When the thallium tin vanadium chloride TlSnVCl6 (P312) is calculated with r²SCAN+U+rVV10, the NN V–Cl separation is 2.40 Å, the NN Sn–Cl separation is 2.80 Å and the NN Tl–Cl separation is 3.14 Å.
When Chevrel-phase Mo6ThS8 is calculated with r²SCAN, the NN Mo–S separation is 2.41 Å and the NN Th–S separation is 2.77 Å.
We ran r²SCAN on lead(II) sulfate (Pnma) and found that its main component Vzz of the EFG tensor at Pb is -2.74 ×10²¹ V/m², its electric field gradient asymmetry η at the lead nucleus is 0.40, its main component Vzz of the EFG tensor at S is 1.24 ×10²¹ V/m², its electric field gradient asymmetry η at the sulfur nucleus is 0.88, its S quadrupolar coupling constant CQ (absolute value) is 2.09 MHz and its highest pure quadrupole resonance frequency of sulfur is 1.17 MHz.
When intermetallic Zr5Mn (Cmmm) is calculated with r²SCAN, the unscreened Drude ħω_p is 3.52 eV, the lowest principal unscreened plasma frequency is 3.08 eV, the position of the lowest plasmon resonance is 9.88 eV, the total solar absorptance of an opaque surface is 40 %, the luminous transmittance of a 10 nm thick film is 16 % and the width of the hyperbolic region is 0.00 eV.
We ran r²SCAN on Ni2EuSiP (I4mm) and found that its ΔEf is -0.86 eV/atom.
When the lanthanum zinc oxide La2Zn2O5 (Pnma) is calculated with r²SCAN, the mean atoms-in-molecules (AIM) basin volume for La is 18.6 Å³, the mean atoms-in-molecules (AIM) basin volume for Zn is 9.9 Å³ and the mean atoms-in-molecules (AIM) basin volume for O is 13.6 Å³.
When intermetallic Hf3Ru2Cu (P4/mmm) is calculated with r²SCAN, the free-carrier plasma frequency is 4.07 eV, the √⟨v_F²⟩ is 4.72 ×10⁵ m/s, the ρλ is 15.3 ×10⁻¹⁶ Ω m², the smallest intraband plasma frequency is 3.47 eV, the maximum plasma frequency is 4.35 eV and the ρ × λ (best axis) is 13.7 ×10⁻¹⁶ Ω m².
When intermetallic ScMg8Au6 (R-3) is calculated with r²SCAN, the mean atoms-in-molecules (AIM) basin volume for Sc is 11.8 Å³, the mean atoms-in-molecules (AIM) basin volume for Mg is 6.9 Å³ and the mean atoms-in-molecules (AIM) basin volume for Au is 39.2 Å³.